{"compound": "MnPt2Se6", "system": "sheet", "method": "DFT-PBEsol", "largest spin moment on one atom [μB]": 2.997}
{"compound": "La2YIrO7", "space_group": "Ama2, No. 40", "method": "HISS", "largest spin moment on one atom [μB]": 1.137}
{"compound": "CaSc4Zn5", "space_group": "P4/mmm", "method": "BEEF-vdW", "remark": "doubtful: it includes the strain energy of another functional's geometry", "energy of formation [eV per atom]": -0.34}
{"compound": "WSTe", "space_group": "R3m, No. 160", "system": "sheet, 2 monolayers", "method": "rVV10", "calculated smallest direct gap [eV]": 1.388}